Simulation summary

## orpiment (As$_2$S$_3$)
r²SCAN + SOC results
undoped Seebeck coefficient (900 K): 88 μV/K

## Ti$_2$La$_2$O$_5$S$_2$ (I4/mmm)
HSE06 + SOC results
undoped Seebeck coefficient (a, 900 K): -136 μV/K